Computed values

crystal  symmetry  method  electron effective mass [electron masses]
AgCdGaTe3  Cm  r2SCAN+D3(BJ)  0.07
K2Pd3Se4  Fmmm, No. 69  HSE  0.55